Calculated properties

Sc2Te3 in C2/m was studied in r²SCAN+SOC (remark: The undoped crystal's own electrons and holes change the coefficient by 10 μV/K or more up to 10¹⁹ per cm³ at 300 K, up to 10²⁰ at 600 K and up to 10²⁰ at 900 K, and the second set's often at heavier doping and lower temperature too. Those values, of which some even have their sign reversed, hang on the overlap, and on giving electrons and holes the same relaxation time. r2SCAN can close a real gap. HSE06 gives these bands a gap of 0.22 eV), where its undoped Seebeck coefficient (300 K) equals -19 μV/K, its undoped Seebeck coefficient (600 K) equals -17 μV/K and its undoped Seebeck coefficient (900 K) equals -14 μV/K.

Within r2SCAN meta-GGA, Zr3Ni4Bi4 in I-42m is found to have a mean longitudinal polar phonon of 28 meV.

PtGa in P213 was studied in HSE06+SOC, where its undoped carriers of each sign (300 K) equals 1.1e+21 per cm³, its undoped carriers of each sign (600 K) equals 1.2e+21 per cm³ and its undoped carriers of each sign (900 K) equals 1.2e+21 per cm³.

Within r²SCAN+rVV10, CsCuS in Cmcm (at 300 K) is found to have a median free path (heat carriers) of 10 nm, a median speed (heat carriers) of 1.5 km/s and a median lifetime (heat carriers) of 6.3 ps.

La2Rh2In in P4/mbm was studied in r2SCAN meta-GGA, where its resistivity at 300 K (a) equals 170 μΩ cm and its resistivity at 300 K (c) equals 93 μΩ cm.

Within r²SCAN+rVV10, Rb2YBiSe4 in P2/m (remark: without LO-TO splitting) is found to have a top optical phonon of 192 cm-1.

InGa2N3 in Cc was studied in r2SCAN meta-GGA, where its elastic constant (C46) equals -36.8 GPa.

Within r²SCAN+SOC, hole carriers in LiPN2 in I-42d is found to have a Seebeck coefficient at 900 K (doping 1e+18 per cm³) of 825 μV/K, a Seebeck coefficient at 900 K (doping 1e+19 per cm³) of 627 μV/K, a Seebeck coefficient at 900 K (doping 1e+20 per cm³) of 430 μV/K and a Seebeck coefficient at 900 K (doping 1e+21 per cm³) of 239 μV/K.